{"compound": "ZrPdNiSn", "space_group": "F-43m", "system": "Ta substituting for Zr, 1 in 8", "method": "BLYP", "remark": "doubtful: it includes the strain energy of another functional's geometry", "substitutional energy [eV]": 1.50}
{"compound": "1T-NbSe2", "space_group": "P-3m1, trigonal", "method": "HSE06+D3(BJ)", "near-Fermi-level density of states (DOS, window half-width ≈ 0.4 eV) [states/eV per atom]": 0.416}
{"compound": "K2SrSnBr6", "space_group": "R3, rhombohedral", "method": "mBEEF", "remark": "doubtful: it includes the strain energy of another functional's geometry", "E_f [eV/atom]": -1.83}
{"compound": "SbTe", "space_group": "P-3m1, trigonal", "system": "Cr dopant on a Sb site (site 3 of 3), sublattice concentration 1/18", "method": "rVV10", "remark": "doubtful", "substitutional energy [eV]": 1.85}